DFT results

1. *CCH$_2$CH$_2$C → *CCH$_2$CHC + *H over Ru(0001): r²SCAN+rVV10//rev-vdW-DF2 (remark: the same calculation in rev-vdW-DF2 missed its lab check) forward barrier E$_a$,fwd, referenced to the adsorbed reactant 0.45 eV
2. reaction MoCp(CO)2(NO)* → MoCp(CO)(NO)* + CO* on Mo(321) precovered with 1.8 (Cp) per nm², surface cell area 1.67 nm²: optB88-vdW//rev-vdW-DF2 (remark: the same calculation in rev-vdW-DF2 missed its lab check on clean surfaces' barriers; an adsorbed state may be short-lived) forward barrier E$_a$,fwd, referenced to the adsorbed reactant 0.39 eV